Simulation summary

When Sb on N's site in wurtzite AlN (P63mc) (net spin 2 μB at charge +2 and 1 μB at charge +1) is calculated with HSE (remark: the spin is unsure; such values missed their lab check), the reorganisation energy λ for q = +2, starting at the q = +1 equilibrium geometry is 0.63 eV, the S (q = +2, from the q = +1 geometry) is 11, the effective vibrational energy ħΩ of the charge +2 state along the +2/+1 configuration coordinate is 46 meV, the reorganisation energy λ for q = +1, starting at the q = +2 equilibrium geometry is 0.68 eV, the S (q = +1, from the q = +2 geometry) is 12 and the effective vibrational energy ħΩ of the charge +1 state along the +2/+1 configuration coordinate is 48 meV.
We ran HSE on Ti at an interstitial site in ordered Mg0.75Cd0.25Te (No. 215) (an ordered alloy) (remark: a lower state may be missing; a further charge may be stable; this method missed its lab check) and found that its q_min (lowest stable charge state) is 0.00 e.
We ran ωB97M-V/SMD//B3LYP-D4 on Si–N bond rupture upon HF attack on the silicon nitride model compound SiF3-NHSiF3 in aqueous media (3 further explicit waters, etchant at 1 mol/L, associative path) (remark: this method missed its lab check; ωB97M-V's Si-N barriers are far below those from measured etch rates) and found that its effective activation Gibbs energy at 25 °C (maximum rise above the lowest preceding minimum, reactants included) is 29.3 kJ/mol and its log10 of the reaction rate per bond in 1/s from the Eyring equation at 25 °C with 1 M etchant is 7.7.
We ran r²SCAN+rVV10 with HSE06 band edges on Rh on Al's site in Al4Sb3As (P-43m) (an ordered alloy) (remark: a lower state may be missing) and found that its zero-phonon line for electron capture in charge state +1 is 0.93 eV, its relaxation energy for electron capture in charge state +1 is 0.11 eV, its mean phonon energy of the q → q − 1 electron-capture transition with q = +1 is 27 meV, its lower bound on the HR factor for electron capture at charge +1 is 4.0, its classical ΔE_b for nonradiative electron capture at charge +1 is 1.58 eV and its emission FWHM at 300 K for electron capture in charge state +1 is 0.18 eV.
We ran r²SCAN+rVV10//rev-vdW-DF2 on the elementary step Si2H6* → SiH3SiH2* + H* on the Si termination of NbSi2(10-12) at 16.3 nm⁻² F precoverage (1.53 nm² cell) (remark: the same calculation in rev-vdW-DF2 missed its lab check on clean surfaces' barriers; the layer has a lower arrangement that the search missed; the surface itself rearranges; the layer rearranges into a higher form than its reference, and a lower one may exist; may include a further rebuilding of the surface; it binds differently on the clean surface) and found that its transition-state destabilisation relative to the clean surface, both energies referenced to the gas (positive = less stable) is 2.35 eV.
When the reaction NiCp(NO)* + H* → Ni(NO)* + CpH* on Ni/Si-terminated NiSi(010) (axes b < a < c) is calculated with RPBE//rev-vdW-DF2 (remark: this method puts whole depositions too far uphill), the ΔE_rxn (species adsorbed separately) is -0.24 eV.
We ran r²SCAN on a Zn atom (neighbours O at 1.94, 2.00, 2.15 and 2.17 Å; H at 1.68 Å; nearest metal In at 2.88 Å; 1.45 Å from the defect) at an O vacancy holding one H (charge +1; as H on metal; the missing O was bonded to 2 In and 2 Zn; nearest metals Zn at 1.5 Å, In at 2.2 Å, In at 2.3 Å, Zn at 2.3 Å and Zn at 3.4 Å) in amorphous phase of In-Ga-Zn-O with 3:1:1 cation stoichiometry (remark: such values missed their lab check; a learned potential made the glass) and found that its ⁶⁷Zn quadrupole coupling C_Q (eQV_zz/h) is -12.2 MHz and its η (EFG) is 0.76.
We ran RPBE on N on S's site next to a vacancy of S in 2H-MoS2 (P63/mmc) (2H polytype, at the measured lattice, charge 0, Cs but nearly C3v symmetry, local vibrational mode: the highest of 3) and found that its vibrational frequency in the harmonic approximation is 672 1/cm.